Computed values

| Formula | Space group | System | Theory | Electron work function [eV] |
|---|---|---|---|---|
| TaTiSi4 | F222 | (110) surface, 6.2 Å film | GGA-PBEsol | 4.28 |
| tetragonal ordered W0.5Mo0.5Si2(110) | P4/mmm | 9.1 Å film | GGA-PBEsol | 4.39 |
| TaV2Nb3N6 | P-62m | (10-10) surface, 13.0 Å film | MS2 | 4.20 |
| NiSi | - | (001)-cut slab, about 9 Å thick | GGA-PBEsol | 4.78 |
| RuIr | - | (110)-cut slab, about 8 Å thick ({100} on the underlying cubic axes), with Ni for the outermost Ir | GGA-PBEsol | 4.95 |
| Cu2ZrP2 | P-3m1 | (0001) surface, 6.1 Å film | RPBE | 4.14 |
| TiCrSb2 | - | (10-10) film, about 14 Å thick, with Bi for the outermost Sb | DFT-LDA | 4.79 |
| orthorhombic ordered Ta0.5Nb0.5As0.5P0.5(100) | Imm2 | 8.4 Å film | GGA-PBE | 4.72 |
| monoclinic Ta5Nb(100) | P2/m | 11.3 Å film | WC | 4.05 |
| trigonal TiNbAlC(10-10) | P-3m1 | 8.0 Å film | GGA-PBEsol | 4.01 |
| monoclinic CuSn4AuBi4(100) | C2 | 13.2 Å film | r²SCAN | 4.18 |
| CoNiAl2 | Pmc21 | (010) surface, 14.8 Å film | GGA-PBEsol | 4.31 |